orthorhombic KBePO4 (Pna21) by r²SCAN -> shear modulus 39.5 GPa, Young's modulus 97.7 GPa, Poisson ratio 0.24, density 2.72 g/cm³, hydrostatic bulk modulus 60.0 GPa, universal anisotropy index 0.78
monoclinic NiP2 (C2/c) by r²SCAN -> shear modulus 76.2 GPa, Young's modulus 189 GPa, Poisson ratio 0.24, density 4.55 g/cm³, hydrostatic bulk modulus 101 GPa, universal anisotropy index 3.2; vs lab value: density = 4.62 g/cm³